Simulation summary

With PET-OMat-S (machine-learned potential), we obtain for the (100) surface of Li2EuGeS4 (space group I-42m) (6.5 Å film) an E_surf of 0.33 J/m².
With GAM, we obtain for a neutral vacancy on the In sublattice in orthorhombic Pd2Au3In (space group No. 70) (36-atom cell, μi = μi(pure element)) (remark: doubtful: it includes the strain energy of another functional's geometry) a formation energy of 1.91 eV.
With r2SCAN meta-GGA, we obtain for a neutral As vacancy (site 3 of 3) in Y6PAs5 (space group C2/m) (36-atom cell) a density of electronic states g(E) within roughly 0.4 eV on either side of the Fermi level of 0.175 states/eV per atom.
Calculations on cubic TiW3 (space group No. 225) with HSE06 hybrid DFT (remark: doubtful: it includes the strain energy of another functional's geometry) yield a ΔEf of -0.01 eV per atom.
Calculations on Sn7Ge4Si3 (space group Cm) with r2SCAN meta-GGA yield a unit-cell parameter a of 7.439 Å, a cell length b of 4.295 Å and a length of lattice vector c of 24.85 Å.
With HLE17, we obtain for the (001) surface of cubic thallium astatide (space group No. 225) (7.0 Å thin film) (remark: doubtful: the k-points may have missed a band edge, or a crossing of bands) a valence band maximum below the vacuum level of 6.34 eV.
With r2SCAN meta-GGA, we obtain for the (11-20) surface of trigonal YGaN2 (space group No. 156) (5.3 Å thin film) a computed minimum direct energy gap of 1.460 eV.
With HSE06 hybrid DFT, we obtain for the (110) surface of tetragonal RhPd8 (space group No. 139) (11.6 Å thin film) a WF of 5.08 eV.
Calculations on a neutral vacancy on the F sublattice in cubic Rb2CaNiF6 (space group No. 225) (supercell size: 30 atoms) with PBE0 yield a computed largest energy gap near the Fermi level of 3.027 eV, a computed energy gap between occupied and unoccupied states of 3.027 eV, a net spin magnetic moment per cell of 5 μ_B and a largest on-site spin moment of 1.803 μ_B.
Calculations on a S substitutional on O (site 2 of 3) in monoclinic Pd4AgO8 (space group No. 12) (1 in every 16 substituted) with r2SCAN meta-GGA yield a unit-cell parameter a of 10.71 Å, a cell length b of 6.166 Å, a length of lattice vector c of 5.782 Å, an average distance from the dopant site to its 3 nearest neighbors of 2.326 Å and a ΔV/V (per-atom volumes) of 1.684 %.
With HSE06 hybrid DFT, we obtain for the (010) surface of monoclinic Hf2PtAu (space group No. 11) (8.7 Å thin film) a density of electronic states g(E) within roughly 0.2 eV on either side of the Fermi level of 0.641 states/eV per atom.
With DFT (PBEsol), we obtain for tetragonal RbSrSb (space group No. 129) a bulk modulus of 16 GPa.
Calculations on a two-dimensional crystal of monoclinic NbW4S5Se5 (space group No. 8) (2 ML) with rev-vdW-DF2 (remark: doubtful: the average over energy may be far from the value at the Fermi level itself, and can even change the other way) yield a density of electronic states g(E) within roughly 0.2 eV on either side of the Fermi level of 0.298 states/eV per atom.
With PBEsol+D3, we obtain for a sheet of Ga2TeSe (space group Pnma) (1 layer) a valence band maximum below the vacuum level of 5.56 eV.
Calculations on a neutral vacancy on the Cu sublattice in a sheet of copper germanate (30-atom cell, μi = μi(pure element)) with r2SCAN+rVV10 (remark: not the ground state; doubtful: it includes the strain energy of another functional's geometry) yield a formation energy of 3.24 eV.
Calculations on orthorhombic Pd2P (space group No. 36) with HSE06 hybrid DFT yield a computed band gap Eg of 0.00 eV.
With vdW-DF, we obtain for tetragonal TiV3Mo8 (space group No. 115) a density of electronic states g(E) within roughly 0.4 eV on either side of the Fermi level of 1.149 states/eV per atom, a spin polarization ratio near the Fermi energy of 17.01 % and a largest on-site spin moment of 1.122 μ_B.
With SevenNet-l3i5 (machine-learned potential), we obtain for a neutral vacancy on the O sublattice (site 1 of 9) in trigonal La5LuO9 (space group No. 156) (45-atom cell, μi = μi(pure element)) a formation energy of 5.78 eV.
With DFT (PBEsol), we obtain for a W substitutional on Mo in Cr3Si-type Mo3Pt (1 in every 24 substituted) a density of electronic states g(E) within roughly 0.4 eV on either side of the Fermi level of 0.988 states/eV per atom.
Calculations on a neutral Mo-on-Ni antisite defect (next to 2 Mo and 10 Ni) in tetragonal MoNi8 (space group No. 139) (supercell size: 27 atoms, chemical potential limit: Mo-rich) with r2SCAN+rVV10 (remark: doubtful: it includes the strain energy of another functional's geometry) yield a formation energy of 0.56 eV.
Calculations on YCu2Ga2 (space group P4/nmm) with DFT (PBEsol) (remark: without LO-TO splitting) yield a top zone-centre optical mode of 259 cm^-1.
With HSE12s, we obtain for an In substitutional on Ir in L12 TaIr3 (1 in every 24 substituted) a density of electronic states g(E) within roughly 0.4 eV on either side of the Fermi level of 0.252 states/eV per atom.
With PET-OMat-S (machine-learned potential), we obtain for rhombohedral NiGaO3 (space group No. 148) an atomic volume of 9.8 Å³/atom.
Calculations on cubic WIr3 (space group No. 221) with vdW-DF3-opt2 yield a density of electronic states g(E) within roughly 0.4 eV on either side of the Fermi level of 0.787 states/eV per atom.
Calculations on the (11-20) surface of rhombohedral In5N4P (space group No. 160) (7.2 Å thin film) with DFT-LDA yield an E_surf of 1.13 J/m².
With r2SCAN meta-GGA, we obtain for tetragonal TiAg2Al9 (space group No. 123) a unit-cell parameter a of 3.968 Å and a length of lattice vector c of 12.35 Å.
Calculations on tetragonal Fe2PdPt5 (space group No. 139) with r2SCAN meta-GGA (remark: not the ground state) yield a ΔEf of -0.28 eV per atom.
Calculations on the (101) surface of tetragonal Sc3ZrPd2 (space group No. 123) (12.6 Å thin film) with DFT (PBEsol) yield an E_surf of 1.70 J/m².
Calculations on orthorhombic Zr2CuAg3Si4 (space group No. 21) with r2SCAN meta-GGA yield a ΔEf of -0.23 eV per atom.
Calculations on hexagonal La3TiBi5 (space group No. 193) with vdW-DF2 (remark: doubtful: it includes the strain energy of another functional's geometry) yield a ΔEf of -0.64 eV per atom.
Calculations on a neutral vacancy on the Pd sublattice in trigonal ScPd2AgGa2 (space group No. 164) (supercell size: 36 atoms) with DFT (PBEsol) yield a density of electronic states g(E) within roughly 0.4 eV on either side of the Fermi level of 0.465 states/eV per atom.
Calculations on the (110) surface of tetragonal YHfCu4 (space group No. 123) (9.4 Å thin film) with DFT (PBEsol) yield a density of electronic states g(E) within roughly 0.2 eV on either side of the Fermi level of 0.623 states/eV per atom.